| crystal | case | method | remark | atoms-in-molecules (AIM) net molecular charge [e] | maximum bond length in the molecule [Å] | max. atomic displ. (host atoms) [Å] | glass strain energy [eV] |
|---|---|---|---|---|---|---|---|
| P-doped silica glass (PSG, atomic P/Si = 1/8, Si₃₂P₄O₇₄ supercell) | one H2O molecule, most stable site in a single supercell, center 2.16 Å from the nearest unperturbed host atom, shortest guest–host distance d(H–O) = 1.70 Å, static | r2SCAN+rVV10 | the glass is a bond-switching model | 0.00 | 0.995 | 0.36 | 0.93 |